Computed values

formula; case; theory; remark; infrared intensity (per cell, field normal to the surface) [km/mol]
α-cristobalite SiO2(101) with 4.9 single silanols per nm²; "band of the bend of OH bonded to Si (mixed with the Si-O stretch of OH bonded to Si; motion of the slab's own bonds; the lower in wavenumber of 2 such; 4 modes per cell) at the reacting site before the step O-MoOCl3* + H2O → O-MoOCl2(OH)* + HCl (earlier: MoOCl4 binds at O-H and loses Cl as HCl), 1.6 nm² cell"; rev-vdW-DF2; not checked against measurements; 120